CdIn3GeN5 (C2221), carriers: electrons by HSE06 with spin-orbit coupling where it matters, at 300 K => HSE06 electron DOS mass 0.10 m0